* Hf2InMg [P4/mmm, no. 123]: r2SCAN+SOC density of states within about 0.4 eV of the Fermi level 0.761 states/eV per atom
* RuTaTiW [P4mm, no. 99]: r2SCAN formation energy -0.38 eV per atom
* Sb2Se2Te [R3m, no. 160], Sb-site Re (Re_Sb) (next to 6 Se), 1 in 14: HSE06 calculated gap between filled and empty levels 0.127 eV, net spin moment of the cell 2 μB, largest spin moment on one atom 1.618 μB
* Al3Ga2P5 [C2, no. 5], (100) slab, 8.6 Å film: HSE03 calculated band gap 1.03 eV
* Ir4Sn4Sr3 [I-42m, no. 121], neutral Sn vacancy defect (Vac_Sn), 33-atom cell, from the pure elements: HSE06 (remark: doubtful: it includes the strain energy of another functional's geometry) formation energy 3.20 eV
* arsenopyrite-type P2Rh, (100) slab, 10.6 Å film: optB88-vdW (remark: doubtful: it includes the strain energy of another functional's geometry) surface energy 1.29 J/m²
* AuMg3Pd2Y3 [P-62m, no. 189], (10-10) slab, 12.9 Å film: r2SCAN surface energy 1.22 J/m²
* YGaF6 [Fm-3m], neutral F vacancy, 32-atom cell, from the pure elements: PBEsol formation energy 5.85 eV